Calculated properties

HSE06 hybrid DFT gives a platinum interstitial in alpha-GaN (charge +1, spin 1/2, about C1 symmetry, nucleus: Ga with 4 N at 1.90 to 1.95 Å, 3.6 Å from the atom with the most spin) a ⁶⁹Ga quadrupole coupling constant of -9.11 MHz, an asymmetry of the EFG tensor of 0.36, a net spin within the atom's Voronoi cell of 0.003 electrons, a local s-channel spin population (PAW-sphere projection) of -0.002 electrons, a p-projected spin magnetization within the atom's PAW sphere of -0.003 electrons and a d-orbital spin population in the atom's PAW sphere of 0.005 electrons.
DD-PBE0 on HSE06 geometries gives a nitrogen dopant on an oxygen site neighboring a magnesium dopant on a gallium site in beta-Ga2O3 (space group C2/m) (charge +3, spin 1/2, on the O site with 3 Ga at a mean 1.91 Å and the Ga site with 6 O at a mean 2.00 Å, about C1 symmetry, nucleus: Ga with 6 O at 1.89 to 2.25 Å, 3.01 Å from the atom with the most spin) a ⁶⁹Ga quadrupole coupling constant of 23.3 MHz and a net spin within the atom's Voronoi cell of 0.001 electrons.